Simulation summary

- amorphous InGaZnO4 of low density (5.24 g/cm³), O atom (bonded to 1 In and 2 Ga; 2.44 Å from the defect) at an O vacancy (charge +2; the missing O was bonded to 1 In, 1 Ga and 1 Zn; nearest metals Zn at 1.8 Å, In at 2.3 Å, Ga at 2.5 Å, Ga at 3.5 Å and In at 4.0 Å): LAK on r2SCAN geometries (remark: such values missed their lab check; a learned potential made the glass; includes a lasting rearrangement of the glass) quadrupole coupling C_Q of ¹⁷O 5.88 MHz
- non-crystalline In-Ga oxide of metal composition In:Ga = 2:1, O atom (bonded to 2 In and 2 Ga; to 1 In and 2 Ga without the defect; 3.45 Å from the defect) at interstitial H (charge +1; as a hydroxyl; nearest metals In at 2.6 Å, In at 2.8 Å, In at 2.8 Å, Ga at 3.3 Å and In at 3.6 Å): DFT (r2SCAN) (remark: such values missed their lab check; a learned potential made the glass) quadrupole coupling C_Q of ¹⁷O 3.24 MHz, field-gradient asymmetry η 0.53
- amorphous phase of In-Ga-Zn-O with 5:1:3 cation stoichiometry, O atom (neighbours Zn at 1.88 Å (which has 4 O), In at 2.05 Å (5 O), In at 2.09 Å (6 O); 3.1 Å from the defect) at interstitial H (charge -1; as H on metal; nearest metals In at 1.8 Å, In at 2.0 Å, Zn at 2.5 Å, Zn at 2.7 Å and In at 2.9 Å): HSE06 on r2SCAN geometries (remark: such values missed their lab check; a learned potential made the glass; usually not the lowest form at this charge) quadrupole coupling C_Q of ¹⁷O 4.45 MHz, field-gradient asymmetry η 0.47
- amorphous phase of In-Ga-Zn-O with 2:3:1 cation stoichiometry, O atom (bonded to 2 In and 2 Ga at 1.87 to 2.41 Å), quenched, defect-free, sample ID 5: HSE06 on r2SCAN geometries (remark: such values missed their lab check; a learned potential made the glass; the sign means little, as η is near 1) quadrupole coupling C_Q of ¹⁷O -2.78 MHz
- amorphous phase of In-Ga-Zn-O with 2:1:3 cation stoichiometry, O atom (bonded to 1 In, 1 Ga and 2 Zn; 3.34 Å from the defect) at an O vacancy with two H 3.6 and 3.9 Å away (charge +2; as one H on metal and a hydroxyl; the missing O was bonded to 1 In and 3 Zn; the metals nearest to the vacant site are Zn at 1.7 Å, Zn at 2.2 Å, Zn at 2.2 Å, In at 2.5 Å and Zn at 3.0 Å): LAK on r2SCAN geometries (remark: such values missed their lab check; a learned potential made the glass) quadrupole coupling C_Q of ¹⁷O 3.91 MHz
- non-crystalline In-Zn oxide of metal composition In:Zn = 1:2, O atom (of a hydroxyl; neighbours Zn at 2.03 Å (which has 5 O), Zn at 2.05 Å (4 O), In at 2.26 Å (6 O); H at 0.969 Å; 0.97 Å from the defect) at interstitial H (charge +1; as a hydroxyl; nearest metals Zn at 2.4 Å, Zn at 2.4 Å, Zn at 2.5 Å, Zn at 2.6 Å and In at 2.8 Å): LAK on r2SCAN geometries (remark: such values missed their lab check; a learned potential made the glass) quadrupole coupling C_Q of ¹⁷O -6.75 MHz, field-gradient asymmetry η 0.30
- non-crystalline In-Zn oxide of metal composition In:Zn = 5:1, O atom (neighbours In at 2.08 Å (which has 5 O), Zn at 2.11 Å (4 O), In at 2.20 Å (5 O), In at 2.36 Å (6 O); 2.85 Å from the defect) at an O vacancy (charge 0; the missing O was bonded to 2 In and 1 Zn; nearest metals Zn at 1.7 Å, In at 2.1 Å, In at 2.5 Å, Zn at 2.7 Å and In at 3.0 Å): DFT (r2SCAN) (remark: such values missed their lab check; a learned potential made the glass; it may ionize in a larger cell) quadrupole coupling C_Q of ¹⁷O 3.53 MHz, field-gradient asymmetry η 0.65
- non-crystalline Ga-Zn oxide of metal composition Ga:Zn = 2:1, O atom (bonded to 2 Ga at 1.79 to 1.82 Å), quenched, defect-free, sample ID 7: DFT (r2SCAN) (remark: such values missed their lab check; a learned potential made the glass) quadrupole coupling C_Q of ¹⁷O 4.80 MHz, field-gradient asymmetry η 0.58
- amorphous phase of In-Ga-Zn-O with 1:4:1 cation stoichiometry, O atom (neighbours Ga at 1.90 Å (which has 4 O), Zn at 1.92 Å (4 O), Ga at 1.95 Å (5 O), Zn at 2.40 Å (4 O); 2.44 Å from the defect) at interstitial H (charge -1; as H on metal; nearest metals Ga at 1.7 Å, Zn at 1.9 Å, Zn at 2.6 Å, Ga at 3.1 Å and Ga at 3.3 Å): HSE06 on r2SCAN geometries (remark: such values missed their lab check; a learned potential made the glass; usually not the lowest form at this charge) quadrupole coupling C_Q of ¹⁷O 4.69 MHz, field-gradient asymmetry η 0.47
- amorphous In2O3 (a-In2O3), O atom (bonded to 4 In; 2.78 Å from the defect) at an O vacancy holding one H (charge -1; as H on metal; the missing O was bonded to 4 In; nearest metals In at 1.9 Å, In at 2.2 Å, In at 2.4 Å, In at 2.4 Å and In at 3.4 Å): DFT (r2SCAN) (remark: such values missed their lab check; a learned potential made the glass; it may ionize in a larger cell; metals trap two of the electrons, and in HSE06 such forms are almost never as stable as charge +1; includes a lasting rearrangement of the glass) quadrupole coupling C_Q of ¹⁷O 4.44 MHz, field-gradient asymmetry η 0.23
- amorphous phase of In-Ga-Zn-O with 5:1:6 cation stoichiometry, O atom (bonded to 2 In and 1 Zn at 1.94 to 2.22 Å), quenched, defect-free, sample ID 7: HSE06 on r2SCAN geometries (remark: such values missed their lab check; a learned potential made the glass; the sign means little, as η is near 1) quadrupole coupling C_Q of ¹⁷O -2.69 MHz
- non-crystalline In-Zn oxide of metal composition In:Zn = 1:1, O atom (bonded to 2 In and 2 Zn; 3.53 Å from the defect) at an O vacancy holding one H (charge +1; as H on metal; the missing O was bonded to 1 In and 3 Zn; nearest metals In at 1.8 Å, Zn at 2.1 Å, Zn at 2.3 Å, Zn at 3.1 Å and Zn at 3.3 Å): DFT (r2SCAN) (remark: such values missed their lab check; a learned potential made the glass; includes a lasting rearrangement of the glass) quadrupole coupling C_Q of ¹⁷O -3.62 MHz, field-gradient asymmetry η 0.30